DFT-r2SCAN predicts that MnRh5Pt6 (Immm) has a Mn 3d orbital occupancy per atom of 5.5, a mean energy of the filled manganese 3d states measured from the Fermi level of -2.90 eV, a Rh 4d orbital occupancy per atom of 8.2, a mean energy of the filled rhodium 4d states measured from the Fermi level of -2.77 eV, a Pt 5d orbital occupancy per atom of 8.9 and a mean energy of the filled platinum 5d states measured from the Fermi level of -3.81 eV. r²SCAN+rVV10 predicts that monoclinic C$_{12}$H$_{14}$Cl$_2$N$_2$Zn (C2/c) has a N 2p orbital occupancy per atom of 4.1, an occupied N 2p band center relative to the valence band maximum of -6.10 eV, a H 1s orbital occupancy per atom of 0.6, an occupied H 1s band center relative to the valence band maximum of -5.87 eV, a Zn 3d orbital occupancy per atom of 10 and an occupied Zn 3d band center relative to the valence band maximum of -5.56 eV.